First-principles data

formula, symmetry, case, measured, functional, remark, result
AuInBi, No. 186, -, -, HSE06, -, compression modulus 59 GPa
CaGa2Sb2O7, No. 155, -, -, RS-DDH, -, theoretical band gap Eg 5.26 eV
IrPtSn4, No. 123, -, -, r2SCAN, -, mean atomic volume 22.0 Å³/atom
SrNiCu2, R3m, -, -, LDA, doubtful: it includes the strain energy of another functional's geometry, formation energy from the elements -0.03 eV/atom
La2AgCu, No. 38, -, -, HSE06, -, mean atomic volume 27.6 Å³/atom
L12 MnNi3, Pm-3m, -, "saturation moment per atom = 1.015 μB (ordered, annealed 3 weeks at 470 C, extrapolated to infinite field and 0 K, specific magnetization)", PBEsol, -, magnetization M 1.13 μ_B/atom
Al5N2AsSb2, No. 160, -, -, r2SCAN, doubtful: it relaxed to a cell whose proportions differ from the given one's by over 8%, theoretical band gap Eg 0.00 eV
In4AlPAs4, No. 160, -, -, PET-OMat-S (machine-learned potential), without LO-TO splitting, highest Γ-point phonon frequency 342 1/cm
Cs3RbAu2P2, Pm, -, -, HSE06, -, theoretical band gap Eg 1.35 eV
Zr3Cu2NiGa3, No. 189, -, -, PET-OMat-S (machine-learned potential), -, mean atomic volume 16.2 Å³/atom
wurtzite ZnS, P63mc, +2% biaxial strain in the (10-10) plane, "unstrained ZnS (phase not stated): electron mobility = 180 cm²/(V s) (300 K, high-purity), hole mobility = 10 cm²/(V s) (300 K, high-purity)", PBEsol on HSE06 bands+SOC, -, "isotropically averaged electron mobility μe at 300 K 405.6 cm²/Vs; electron mobility μn (avg. in strained plane, T = 300 K) 418.5 cm²/Vs; 300 K electron mobility, perpendicular to the plane of strain 379.7 cm²/Vs; orientation-averaged mobility of holes at 300 K 49.36 cm²/Vs; mean in-plane hole mobility at 300 K (plane of strain) 27.51 cm²/Vs; p-type carrier mobility at 300 K, perpendicular to the plane of applied strain 93.04 cm²/Vs"
Ta2HfC3, No. 71, cell parameters taken from Ta2TiC3, -, r2SCAN, -, N(E) within ~0.2 eV of EF 0.248 states/eV per atom; ħω_p (directional average) 7.113 eV; direction-averaged ρλ 9.069 10⁻¹⁶ Ω m²